Simulation summary

compound  symmetry  system  experimental value  method  remark  result
CN3Ti4  Pmmm, No. 47  -  -  GFN1-xTB (tight binding)  -  shear modulus (Hill average) 112.2 GPa; Young's modulus (Hill average) 291.5 GPa
CdS4SeZn4  R3m, No. 160  applied [1-100]–[0001] shear of +2.25%  -  GGA-PBEsol  -  mean electron mass 0.11 electron masses
O8SiZr3  Immm, No. 71  lattice parameters set to Sn3SiO8 values  -  RPBE  -  calculated band gap 2.73 eV
AlGa2O6Sc  R3, No. 146  -  -  GGA-PBEsol  -  hole mass (harmonic mean over directions) 2.071 m_e
Pb2SSe  -  sheet  -  GGA-PBE  doubtful  electron affinity 2.96 eV
Hf2N5Ti3  R-3m, No. 166  biaxial ε_∥ = +2%, (0001) plane  -  RPBE  -  calculated band gap 0.00 eV
Ti2Mo2C3  R3m  +1% biaxial strain in the (0001) plane  -  GGA-PBEsol  -  volume 11.3 Å³ per atom
BaO6SrZr2  Amm2, No. 38  +1.2% [001] uniaxial strain  -  AM05  -  hole mass (harmonic mean over directions) 1.338 m_e
Al4CuIr2Ni  Cmmm, No. 65  +2.4% [010] uniaxial strain  -  PET-OMat-S (machine-learned potential)  -  volume 13.3 Å³ per atom
Al3GaN4  Pm-3m  at 8 GPa  -  revPBE  -  volume 8.6 Å³ per atom
N2NbTa  Imm2, No. 44  biaxial ε_∥ = +1.5%, (001) plane  -  GGA-PBEsol  -  energy relative to the unstrained cell 11.70 meV/atom; mean in-plane stress, positive in tension 11.94 GPa
Al2PSb  R3m, No. 160  -  -  r²SCAN  doubtful  mean electron mass 0.35 electron masses
Al2GaInO6  R3, No. 146  -  -  GGA-PBE  doubtful  hole mass (harmonic mean over directions) 1.998 m_e
V2NbN3  P-6m2  on the lattice of Ta2NbN3  -  LAK  doubtful  density of states within about 0.2 eV of the Fermi level 0.095 states/eV per atom
AlAs6Ga3In2  P3m1, No. 156  -  -  AM05  doubtful: it includes the strain energy of another functional's geometry  energy of formation -0.28 eV per atom
MnTe  R-3m, No. 166  -  MnTe (NiAs type, P63/mmc): ordered moment 5 μB (for Mn)  r²SCAN  -  largest spin moment on one atom 4.407 μB